Relaxed structures from a DFT study of an adlayer of hfac on Al/Cu-terminated η2-CuAl(001) (axes b < c < a)

They can include metastable forms and reference structures, such as a clean host or a free molecule. Learned potentials proposed many of the starting structures, and made any amorphous part.

A slab (Al72C20Cu66F24H4O8), relaxed in rev-vdW-DF2 with the first 96 atoms held:
194
Lattice="12.7364 0 0 -3.9308 11.6078 0 0 0 32.5" pbc="T T F"
Al 2.988 1.012 6
Al 9.356 1.012 6
Cu 0.957 2.48 6.026
Cu 7.325 2.48 6.026
Al 1.677 4.881 6
Al 8.045 4.881 6
Cu -0.354 6.35 6.026
Cu 6.015 6.35 6.026
Al 0.367 8.75 6
Al 6.735 8.75 6
Cu -1.664 10.219 6.026
Cu 4.704 10.219 6.026
Al 0.236 0.08 6.053
Al 6.604 0.08 6.053
Al -1.074 3.949 6.053
Al 5.294 3.949 6.053
Al -2.385 7.819 6.053
Al 3.984 7.819 6.053
Cu 3.058 3.192 7.314
Cu 9.426 3.192 7.314
Cu 1.748 7.061 7.314
Cu 8.116 7.061 7.314
Cu 0.438 10.931 7.314
Cu 6.806 10.931 7.314
Cu 5.284 1.789 7.399
Cu 11.652 1.789 7.399
Cu 3.973 5.659 7.399
Cu 10.341 5.659 7.399
Cu 2.663 9.528 7.399
Cu 9.031 9.528 7.399
Al 0.909 2.464 8.638
Al 7.277 2.464 8.638
Al -0.401 6.334 8.638
Al 5.967 6.334 8.638
Al -1.711 10.203 8.638
Al 4.657 10.203 8.638
Al 3.487 1.181 8.86
Al 9.855 1.181 8.86
Al 2.177 5.05 8.86
Al 8.545 5.05 8.86
Al 0.866 8.919 8.86
Al 7.235 8.919 8.86
Al 4.754 3.767 9.083
Al 11.123 3.767 9.083
Al 3.444 7.636 9.083
Al 9.812 7.636 9.083
Al 2.134 11.505 9.083
Al 8.502 11.505 9.083
Cu 1.69 0.572 10.321
Cu 8.059 0.572 10.321
Cu 0.38 4.442 10.321
Cu 6.748 4.442 10.321
Cu -0.93 8.311 10.321
Cu 5.438 8.311 10.321
Cu 2.605 3.039 10.406
Cu 8.974 3.039 10.406
Cu 1.295 6.908 10.406
Cu 7.663 6.908 10.406
Cu -0.015 10.777 10.406
Cu 6.353 10.777 10.406
Al 3.986 1.35 11.72
Al 10.354 1.35 11.72
Al 0.37 2.282 11.668
Al 6.738 2.282 11.668
Cu 4.707 3.75 11.694
Cu 11.075 3.75 11.694
Al 2.676 5.219 11.72
Al 9.044 5.219 11.72
Al -0.941 6.151 11.668
Al 5.427 6.151 11.668
Cu 3.397 7.62 11.694
Cu 9.765 7.62 11.694
Al 1.366 9.088 11.72
Al 7.734 9.088 11.72
Al -2.251 10.02 11.668
Al 4.117 10.02 11.668
Cu 2.086 11.489 11.694
Cu 8.455 11.489 11.694
Cu 1.75 0.593 12.982
Cu 8.119 0.593 12.982
Cu 0.44 4.462 12.982
Cu 6.808 4.462 12.982
Cu -0.87 8.331 12.982
Cu 5.498 8.331 12.982
Cu 2.666 3.059 13.067
Cu 9.034 3.059 13.067
Cu 1.355 6.928 13.067
Cu 7.723 6.928 13.067
Cu 0.045 10.798 13.067
Cu 6.413 10.798 13.067
Al 4.659 3.734 14.305
Al 11.028 3.734 14.305
Al 3.349 7.604 14.305
Al 9.717 7.604 14.305
Al 2.039 11.473 14.305
Al 8.407 11.473 14.305
Al -1.78 10.17 14.531
Al 0.866 2.474 14.585
Al 7.281 2.508 14.622
Al -0.421 6.309 14.617
Al 5.952 6.322 14.619
Al 4.62 10.161 14.564
Al 3.457 1.14 14.678
Al 9.851 1.169 14.687
Al 2.153 5.048 14.728
Al 8.521 5.054 14.73
Al 0.829 8.921 14.722
Al 7.208 8.906 14.704
Cu 5.422 1.827 15.95
Cu 7.658 0.422 16
Cu 1.199 0.421 16.136
Cu 11.796 1.914 16.067
Cu 10.505 5.659 16.122
Cu 4.126 5.761 16.102
Cu -1.365 8.114 16.12
Cu 9.203 9.535 16.064
Cu 2.818 9.573 16.067
Cu -0.075 4.317 16.203
Cu 6.258 4.288 16.206
Cu 4.975 8.157 16.157
Cu 3.333 1.13 17.109
Cu 9.679 1.244 17.138
Al 7.664 11.244 17.069
Al 4.022 3.508 17.192
Cu 8.386 4.881 17.197
Cu 2.045 5.065 17.208
Cu 7.088 8.831 17.156
Cu 0.726 8.857 17.193
Al -1.212 10.36 17.232
Al 1.321 2.62 17.448
Al 9.113 7.331 17.405
Al 1.536 11.306 17.41
Al 2.815 7.478 17.546
Al 4.993 10.345 17.468
Al 7.503 2.465 17.563
Al 6.339 6.444 17.585
Al -0.038 6.454 17.641
Al 10.493 3.56 17.673
O 5.953 0.31 18.974
O 9.988 7.43 18.987
O 0.591 2.447 19.068
O 4.621 10.493 19.195
C 6.728 1.43 19.265
O 5.663 6.465 19.271
O 3.118 7.913 19.279
F 4.724 2.791 19.446
O 10.712 3.67 19.491
O -0.227 6.191 19.45
F -2.975 10.37 19.718
C 4.81 11.604 19.928
C 7.988 1.12 19.981
C 5.904 2.397 20.098
C -2.439 8.081 20.051
F 8.108 8.98 20.064
F 2.55 1.014 20.224
F 7.19 11.593 20.193
C 0.522 2.27 20.333
F 6.575 3.546 20.333
C 9.383 9.245 20.419
C 5.654 6.896 20.48
C 3.533 8.178 20.451
F 7.865 6.056 20.644
C -0.422 6.785 20.579
H 8.339 1.887 20.665
C 11.063 3.354 20.687
F 1.363 9.105 20.832
C -1.358 7.778 20.868
C 5.99 11.481 20.868
C 1.779 1.754 21.046
C -0.561 2.634 21.116
C 4.69 7.699 21.067
F 5.491 1.909 21.284
F 1.784 6.243 21.3
C 2.616 9.067 21.335
C 6.816 6.456 21.389
F 3.048 10.333 21.447
F 2.521 2.811 21.468
F 6.025 10.278 21.485
F 8.862 3.608 21.621
C 0.493 6.299 21.713
F 9.414 9.563 21.721
F 9.942 0.813 21.843
C 10.158 3.935 21.797
F 10.218 5.29 21.788
H -1.284 8.287 21.826
F 1.476 1.006 22.128
F 0.182 5.044 22.117
H 4.851 7.985 22.105
H -0.482 2.441 22.182
F 6.437 5.437 22.194
F 7.234 7.457 22.199
F 2.564 8.576 22.597
F 0.412 7.086 22.801
F 10.516 3.521 23.029

A slab (Al72C20Cu66F24H4O8), relaxed in rev-vdW-DF2 with the first 96 atoms held:
194
Lattice="12.7364 0 0 -3.9308 11.6078 0 0 0 32.5" pbc="T T F"
Al 2.988 1.012 6
Al 9.356 1.012 6
Cu 0.957 2.48 6.026
Cu 7.325 2.48 6.026
Al 1.677 4.881 6
Al 8.045 4.881 6
Cu -0.354 6.35 6.026
Cu 6.015 6.35 6.026
Al 0.367 8.75 6
Al 6.735 8.75 6
Cu -1.664 10.219 6.026
Cu 4.704 10.219 6.026
Al 0.236 0.08 6.053
Al 6.604 0.08 6.053
Al -1.074 3.949 6.053
Al 5.294 3.949 6.053
Al -2.385 7.819 6.053
Al 3.984 7.819 6.053
Cu 3.058 3.192 7.314
Cu 9.426 3.192 7.314
Cu 1.748 7.061 7.314
Cu 8.116 7.061 7.314
Cu 0.438 10.931 7.314
Cu 6.806 10.931 7.314
Cu 5.284 1.789 7.399
Cu 11.652 1.789 7.399
Cu 3.973 5.659 7.399
Cu 10.341 5.659 7.399
Cu 2.663 9.528 7.399
Cu 9.031 9.528 7.399
Al 0.909 2.464 8.638
Al 7.277 2.464 8.638
Al -0.401 6.334 8.638
Al 5.967 6.334 8.638
Al -1.711 10.203 8.638
Al 4.657 10.203 8.638
Al 3.487 1.181 8.86
Al 9.855 1.181 8.86
Al 2.177 5.05 8.86
Al 8.545 5.05 8.86
Al 0.866 8.919 8.86
Al 7.235 8.919 8.86
Al 4.754 3.767 9.083
Al 11.123 3.767 9.083
Al 3.444 7.636 9.083
Al 9.812 7.636 9.083
Al 2.134 11.505 9.083
Al 8.502 11.505 9.083
Cu 1.69 0.572 10.321
Cu 8.059 0.572 10.321
Cu 0.38 4.442 10.321
Cu 6.748 4.442 10.321
Cu -0.93 8.311 10.321
Cu 5.438 8.311 10.321
Cu 2.605 3.039 10.406
Cu 8.974 3.039 10.406
Cu 1.295 6.908 10.406
Cu 7.663 6.908 10.406
Cu -0.015 10.777 10.406
Cu 6.353 10.777 10.406
Al 3.986 1.35 11.72
Al 10.354 1.35 11.72
Al 0.37 2.282 11.668
Al 6.738 2.282 11.668
Cu 4.707 3.75 11.694
Cu 11.075 3.75 11.694
Al 2.676 5.219 11.72
Al 9.044 5.219 11.72
Al -0.941 6.151 11.668
Al 5.427 6.151 11.668
Cu 3.397 7.62 11.694
Cu 9.765 7.62 11.694
Al 1.366 9.088 11.72
Al 7.734 9.088 11.72
Al -2.251 10.02 11.668
Al 4.117 10.02 11.668
Cu 2.086 11.489 11.694
Cu 8.455 11.489 11.694
Cu 1.75 0.593 12.982
Cu 8.119 0.593 12.982
Cu 0.44 4.462 12.982
Cu 6.808 4.462 12.982
Cu -0.87 8.331 12.982
Cu 5.498 8.331 12.982
Cu 2.666 3.059 13.067
Cu 9.034 3.059 13.067
Cu 1.355 6.928 13.067
Cu 7.723 6.928 13.067
Cu 0.045 10.798 13.067
Cu 6.413 10.798 13.067
Al 4.659 3.734 14.305
Al 11.028 3.734 14.305
Al 3.349 7.604 14.305
Al 9.717 7.604 14.305
Al 2.039 11.473 14.305
Al 8.407 11.473 14.305
Al 0.843 2.438 14.53
Al 5.902 6.307 14.533
Al 7.257 2.442 14.592
Al -0.416 6.361 14.626
Al -1.719 10.172 14.608
Al 4.622 10.204 14.604
Al 3.443 1.187 14.722
Al 9.833 1.164 14.689
Al 2.149 5.014 14.714
Al 8.511 5.064 14.712
Al 0.846 8.91 14.717
Al 7.209 8.884 14.72
Cu 11.794 1.86 16.043
Cu 5.458 1.796 16.056
Cu -0.09 4.322 16.106
Cu 6.296 4.269 16.136
Cu 4.109 5.742 16.053
Cu 10.491 5.748 16.088
Cu 4.986 8.177 16.111
Cu 9.201 9.541 16.064
Cu 2.814 9.581 16.108
Cu 1.239 0.383 16.151
Cu 7.579 0.389 16.181
Cu -1.395 8.142 16.214
Cu 9.676 1.116 17.136
Al 4.01 3.51 17.11
Al 7.707 11.231 17.108
Cu 3.36 1.109 17.188
Cu 1.994 5.012 17.179
Cu 8.394 5.018 17.172
Cu 0.701 8.856 17.18
Cu 7.09 8.86 17.196
Al 1.343 2.609 17.258
Al 10.388 3.534 17.314
Al 6.447 6.498 17.255
Al 2.731 7.406 17.413
Al 7.658 2.602 17.494
Al 9.199 7.426 17.536
Al 1.481 11.253 17.52
Al -1.326 10.324 17.557
Al 4.98 10.295 17.587
Al -0.054 6.451 17.685
O 11.08 3.964 18.918
O 3.394 7.546 19.074
O 7.036 2.333 19.157
O 9.646 7.854 19.235
O -1.847 10.503 19.266
O 1.915 11.368 19.264
O 4.791 10.051 19.378
O -0.273 6.366 19.505
F 12.237 1.33 19.7
F 5.069 4.98 19.768
F 10.108 1.696 20.014
C -1.166 3.569 20.035
C 4.18 7.185 20.021
F 2.934 5.144 20.181
C 11.343 2.11 20.393
C 7.087 2.171 20.426
F 8.559 4.009 20.428
C 5.228 9.387 20.404
C 4.126 5.717 20.455
C 9.513 8.15 20.479
C -2.129 10.372 20.508
C 2.082 11.573 20.512
C -0.136 5.72 20.616
F 7.765 6.574 20.69
C 5.046 8.041 20.699
F 7.174 10.677 20.79
F 3.218 0.655 20.874
C -0.448 4.39 20.893
F 0.658 9.72 20.902
C 6.57 1.087 21.119
C -2.785 9.305 21.114
C 7.779 3.268 21.237
C 8.844 7.08 21.337
F 1.554 7.189 21.42
C 6.029 10.232 21.387
C 1.691 10.411 21.427
C -1.719 11.54 21.421
F 1.184 0.788 21.637
F 9.704 6.059 21.58
H 5.552 7.649 21.577
F 2.734 9.554 21.566
F 11.486 1.858 21.701
F 6.877 4.087 21.832
F 4.379 5.555 21.765
C 0.416 6.556 21.774
F 5.331 11.321 21.782
H -0.172 3.995 21.866
F -0.48 7.506 22.148
H 6.661 1.084 22.203
F 8.556 2.759 22.224
H -2.954 9.373 22.186
F 8.424 7.539 22.535
F 6.395 9.559 22.497
F -1.324 11.103 22.636
F 1.357 10.818 22.668
F 0.692 5.812 22.868

A slab (Al72C25Cu66F30H5O10), relaxed in rev-vdW-DF2 with the first 96 atoms held:
208
Lattice="12.7364 0 0 -3.9308 11.6078 0 0 0 32.5" pbc="T T F"
Al 2.988 1.012 6
Al 9.356 1.012 6
Cu 0.957 2.48 6.026
Cu 7.325 2.48 6.026
Al 1.677 4.881 6
Al 8.045 4.881 6
Cu -0.354 6.35 6.026
Cu 6.015 6.35 6.026
Al 0.367 8.75 6
Al 6.735 8.75 6
Cu -1.664 10.219 6.026
Cu 4.704 10.219 6.026
Al 0.236 0.08 6.053
Al 6.604 0.08 6.053
Al -1.074 3.949 6.053
Al 5.294 3.949 6.053
Al -2.385 7.819 6.053
Al 3.984 7.819 6.053
Cu 3.058 3.192 7.314
Cu 9.426 3.192 7.314
Cu 1.748 7.061 7.314
Cu 8.116 7.061 7.314
Cu 0.438 10.931 7.314
Cu 6.806 10.931 7.314
Cu 5.284 1.789 7.399
Cu 11.652 1.789 7.399
Cu 3.973 5.659 7.399
Cu 10.341 5.659 7.399
Cu 2.663 9.528 7.399
Cu 9.031 9.528 7.399
Al 0.909 2.464 8.638
Al 7.277 2.464 8.638
Al -0.401 6.334 8.638
Al 5.967 6.334 8.638
Al -1.711 10.203 8.638
Al 4.657 10.203 8.638
Al 3.487 1.181 8.86
Al 9.855 1.181 8.86
Al 2.177 5.05 8.86
Al 8.545 5.05 8.86
Al 0.866 8.919 8.86
Al 7.235 8.919 8.86
Al 4.754 3.767 9.083
Al 11.123 3.767 9.083
Al 3.444 7.636 9.083
Al 9.812 7.636 9.083
Al 2.134 11.505 9.083
Al 8.502 11.505 9.083
Cu 1.69 0.572 10.321
Cu 8.059 0.572 10.321
Cu 0.38 4.442 10.321
Cu 6.748 4.442 10.321
Cu -0.93 8.311 10.321
Cu 5.438 8.311 10.321
Cu 2.605 3.039 10.406
Cu 8.974 3.039 10.406
Cu 1.295 6.908 10.406
Cu 7.663 6.908 10.406
Cu -0.015 10.777 10.406
Cu 6.353 10.777 10.406
Al 3.986 1.35 11.72
Al 10.354 1.35 11.72
Al 0.37 2.282 11.668
Al 6.738 2.282 11.668
Cu 4.707 3.75 11.694
Cu 11.075 3.75 11.694
Al 2.676 5.219 11.72
Al 9.044 5.219 11.72
Al -0.941 6.151 11.668
Al 5.427 6.151 11.668
Cu 3.397 7.62 11.694
Cu 9.765 7.62 11.694
Al 1.366 9.088 11.72
Al 7.734 9.088 11.72
Al -2.251 10.02 11.668
Al 4.117 10.02 11.668
Cu 2.086 11.489 11.694
Cu 8.455 11.489 11.694
Cu 1.75 0.593 12.982
Cu 8.119 0.593 12.982
Cu 0.44 4.462 12.982
Cu 6.808 4.462 12.982
Cu -0.87 8.331 12.982
Cu 5.498 8.331 12.982
Cu 2.666 3.059 13.067
Cu 9.034 3.059 13.067
Cu 1.355 6.928 13.067
Cu 7.723 6.928 13.067
Cu 0.045 10.798 13.067
Cu 6.413 10.798 13.067
Al 4.659 3.734 14.305
Al 11.028 3.734 14.305
Al 3.349 7.604 14.305
Al 9.717 7.604 14.305
Al 2.039 11.473 14.305
Al 8.407 11.473 14.305
Al -0.479 6.293 14.498
Al 7.232 2.457 14.602
Al 8.531 5.039 14.645
Al 5.921 6.308 14.584
Al -1.713 10.22 14.627
Al 4.666 10.199 14.635
Al 3.457 1.159 14.743
Al 9.822 1.168 14.705
Al 0.945 2.464 14.659
Al 2.127 5.066 14.729
Al 0.843 8.882 14.717
Al 7.209 8.904 14.708
Cu 11.816 1.808 16.027
Cu 10.496 5.711 15.995
Cu 7.609 0.422 16.101
Cu 5.397 1.867 16.103
Cu 4.135 5.667 16.082
Cu -1.383 8.186 16.09
Cu 4.968 8.168 16.129
Cu 2.804 9.6 16.066
Cu 9.181 9.606 16.069
Cu 1.255 0.412 16.161
Cu -0.082 4.225 16.203
Cu 6.253 4.251 16.163
Al 10.291 3.443 17.047
Cu 8.364 4.988 17.043
Cu 9.687 1.046 17.172
Cu 3.26 1.165 17.246
Cu 2.077 4.87 17.189
Al 0.155 6.501 17.155
Al 9.016 7.393 17.213
Cu 0.676 8.933 17.191
Cu 7.007 8.957 17.166
Al 2.792 7.388 17.333
Al 1.433 11.303 17.384
Al 7.84 11.29 17.374
Al 6.342 6.493 17.452
Al 7.609 2.549 17.571
Al 4.157 3.521 17.672
Al 4.856 10.306 17.739
Al 1.154 2.57 17.835
Al -1.415 10.277 17.765
O 9.865 7.601 18.77
O 6.214 0.309 18.864
O 12.608 0.364 18.881
O 3.382 7.722 18.977
O 5.885 5.939 19.089
O 7.558 2.868 19.336
O 4.46 3.424 19.471
F -1.295 4.976 19.508
O 4.421 10.319 19.492
O 0.645 3.001 19.612
F 9.272 5.145 19.616
O -1.791 10.103 19.63
C -2.237 7.156 19.784
C 10.417 5.673 20.096
F 6.711 10.597 20.117
C 12.542 0.218 20.162
C 6.109 0.361 20.156
F 2.522 5.475 20.203
C 3.085 7.779 20.238
F 8.524 9.433 20.156
F 0.954 9.924 20.263
F 3.844 0.229 20.425
C 5.905 5.906 20.374
F 0.912 6.924 20.435
F 6.24 8.206 20.425
C 7.435 2.401 20.546
C 7.959 10.556 20.637
C 4.65 3.808 20.683
C -1.599 7.954 20.702
C -1.645 9.347 20.655
C 4.054 10 20.693
C 0.329 2.521 20.76
C 2.216 6.669 20.769
C 1.067 11.188 20.762
C 6.719 1.308 20.964
C 0.04 1.203 21.087
C 5.355 4.909 21.15
F 7.92 6.985 21.085
C 6.564 7.075 21.083
C 3.395 8.821 21.075
F 9.598 2.931 21.184
F 2.859 2.377 21.264
F 10.487 5.455 21.413
C 8.31 3.071 21.594
H -1.263 7.492 21.626
F 9.201 0.255 21.69
C 3.869 3.085 21.792
F 8.066 4.39 21.766
F 0.461 4.716 21.754
C 4.636 10.709 21.94
H 6.64 1.161 22.032
C 0.192 3.435 22.006
F 7.884 10.464 21.967
H -0.125 0.965 22.134
F 2.282 6.553 22.107
H 3.136 8.715 22.127
C -1.668 9.884 22.121
F 1.132 11.114 22.096
H 5.404 5.039 22.228
F -1.758 11.212 22.248
F 6.178 7.191 22.368
F 4.617 2.244 22.549
F -1.061 3.356 22.508
F 5.511 9.88 22.571
F 3.357 3.995 22.655
F 8.2 2.512 22.818
F -2.73 9.338 22.771
F -0.576 9.444 22.793
F 3.673 10.949 22.874
F 0.999 3.004 23.007

A slab (Al72C25Cu66F30H5O10), relaxed in rev-vdW-DF2 with the first 96 atoms held:
208
Lattice="12.7364 0 0 -3.9308 11.6078 0 0 0 32.5" pbc="T T F"
Al 2.988 1.012 6
Al 9.356 1.012 6
Cu 0.957 2.48 6.026
Cu 7.325 2.48 6.026
Al 1.677 4.881 6
Al 8.045 4.881 6
Cu -0.354 6.35 6.026
Cu 6.015 6.35 6.026
Al 0.367 8.75 6
Al 6.735 8.75 6
Cu -1.664 10.219 6.026
Cu 4.704 10.219 6.026
Al 0.236 0.08 6.053
Al 6.604 0.08 6.053
Al -1.074 3.949 6.053
Al 5.294 3.949 6.053
Al -2.385 7.819 6.053
Al 3.984 7.819 6.053
Cu 3.058 3.192 7.314
Cu 9.426 3.192 7.314
Cu 1.748 7.061 7.314
Cu 8.116 7.061 7.314
Cu 0.438 10.931 7.314
Cu 6.806 10.931 7.314
Cu 5.284 1.789 7.399
Cu 11.652 1.789 7.399
Cu 3.973 5.659 7.399
Cu 10.341 5.659 7.399
Cu 2.663 9.528 7.399
Cu 9.031 9.528 7.399
Al 0.909 2.464 8.638
Al 7.277 2.464 8.638
Al -0.401 6.334 8.638
Al 5.967 6.334 8.638
Al -1.711 10.203 8.638
Al 4.657 10.203 8.638
Al 3.487 1.181 8.86
Al 9.855 1.181 8.86
Al 2.177 5.05 8.86
Al 8.545 5.05 8.86
Al 0.866 8.919 8.86
Al 7.235 8.919 8.86
Al 4.754 3.767 9.083
Al 11.123 3.767 9.083
Al 3.444 7.636 9.083
Al 9.812 7.636 9.083
Al 2.134 11.505 9.083
Al 8.502 11.505 9.083
Cu 1.69 0.572 10.321
Cu 8.059 0.572 10.321
Cu 0.38 4.442 10.321
Cu 6.748 4.442 10.321
Cu -0.93 8.311 10.321
Cu 5.438 8.311 10.321
Cu 2.605 3.039 10.406
Cu 8.974 3.039 10.406
Cu 1.295 6.908 10.406
Cu 7.663 6.908 10.406
Cu -0.015 10.777 10.406
Cu 6.353 10.777 10.406
Al 3.986 1.35 11.72
Al 10.354 1.35 11.72
Al 0.37 2.282 11.668
Al 6.738 2.282 11.668
Cu 4.707 3.75 11.694
Cu 11.075 3.75 11.694
Al 2.676 5.219 11.72
Al 9.044 5.219 11.72
Al -0.941 6.151 11.668
Al 5.427 6.151 11.668
Cu 3.397 7.62 11.694
Cu 9.765 7.62 11.694
Al 1.366 9.088 11.72
Al 7.734 9.088 11.72
Al -2.251 10.02 11.668
Al 4.117 10.02 11.668
Cu 2.086 11.489 11.694
Cu 8.455 11.489 11.694
Cu 1.75 0.593 12.982
Cu 8.119 0.593 12.982
Cu 0.44 4.462 12.982
Cu 6.808 4.462 12.982
Cu -0.87 8.331 12.982
Cu 5.498 8.331 12.982
Cu 2.666 3.059 13.067
Cu 9.034 3.059 13.067
Cu 1.355 6.928 13.067
Cu 7.723 6.928 13.067
Cu 0.045 10.798 13.067
Cu 6.413 10.798 13.067
Al 4.659 3.734 14.305
Al 11.028 3.734 14.305
Al 3.349 7.604 14.305
Al 9.717 7.604 14.305
Al 2.039 11.473 14.305
Al 8.407 11.473 14.305
Al -0.469 6.283 14.53
Al 7.24 2.437 14.587
Al 0.856 2.496 14.555
Al 5.963 6.326 14.642
Al -1.676 10.186 14.572
Al 4.618 10.19 14.608
Al 3.498 1.211 14.66
Al 9.829 1.16 14.671
Al 2.133 5.062 14.731
Al 0.881 8.876 14.707
Al 7.16 8.874 14.748
Al 8.494 5.044 14.808
Cu 9.165 9.574 15.842
Cu 1.303 0.436 15.923
Cu 11.793 1.847 16.007
Cu -1.32 8.176 15.99
Cu 5.465 1.831 16.082
Cu 4.127 5.692 16.103
Cu 10.47 5.807 16.092
Cu 2.824 9.603 16.12
Cu 7.561 0.382 16.212
Cu -0.127 4.256 16.203
Cu 6.323 4.323 16.178
Cu 5.039 8.142 16.212
Cu 3.414 0.975 17.083
Cu 9.672 1.144 17.105
Al 10.224 3.585 17.087
Al 7.696 11.197 17.087
Cu 2.005 4.924 17.189
Cu 0.666 8.964 17.171
Al 0.055 6.517 17.252
Al 2.741 7.389 17.332
Cu 7.202 8.706 17.268
Al 1.337 2.493 17.415
Al 4.057 3.454 17.383
Cu 8.325 5.328 17.37
Al -1.481 10.289 17.427
Al 7.63 2.645 17.479
Al 5.022 10.292 17.65
Al 1.534 11.293 17.718
Al 6.122 6.372 17.846
O 9.183 8.626 18.573
O 1.033 1.458 18.898
O 3.358 7.979 18.915
C -2.92 9.877 18.901
O 7.053 2.235 19.112
O 4.541 3.779 19.075
Al 9.126 6.936 19.14
C 8.73 10.911 19.091
C 0.041 0.68 19.213
O 4.832 10.396 19.448
F 11.546 2.693 19.529
O 1.712 11.281 19.53
O 5.733 6.393 19.619
H 7.859 10.5 19.619
F 10.423 0.852 19.722
O 10.602 5.984 19.846
C 11.638 1.402 19.931
F 3.533 1.579 20.249
F 2.364 5.836 20.208
C 3.103 8.07 20.177
C -2.163 9.824 20.217
F -1.269 10.844 20.246
C 4.361 3.786 20.349
F 0.837 7.372 20.337
C 7.029 2.24 20.401
F 0.081 4.631 20.354
F -1.468 8.662 20.352
F 7.711 4.523 20.474
C 5.809 0.095 20.741
C 2.113 7.067 20.723
C 4.521 10.031 20.653
C 5.377 5.989 20.797
C 3.453 2.727 20.949
F 2.156 3.131 20.908
O 8.649 7.491 20.922
F 9.195 3.026 20.965
C 3.661 9.009 21.027
C 7.872 3.312 21.08
C -1.867 5.77 21.088
C 6.423 1.267 21.182
C 4.78 4.801 21.188
F 11.888 1.377 21.253
F -2.917 9.967 21.34
C -0.657 4.899 21.434
F 0.876 9.653 21.491
F 6.22 8.045 21.611
F 6.635 10.585 21.572
C 5.303 10.724 21.787
F 8.991 0.443 21.885
C 1.256 10.875 21.888
F -1.071 3.753 22.012
C 5.797 6.84 21.986
C 9.221 7.231 22.027
F 2.144 6.997 22.061
H 3.462 8.893 22.085
F 3.743 2.486 22.245
C 10.218 6.277 22.193
H 6.468 1.41 22.26
H 4.574 4.684 22.25
F 7.597 3.454 22.388
F 0.124 5.514 22.352
F 0.175 11.483 22.429
F 6.814 6.217 22.663
F 4.808 6.99 22.904
F 2.144 10.729 22.915
F 5.029 10.19 22.995
H 10.606 6.063 23.186
F 8.018 8.997 23.204
C 8.953 8.06 23.32
F -2.621 8.658 23.686
F 8.614 7.226 24.334
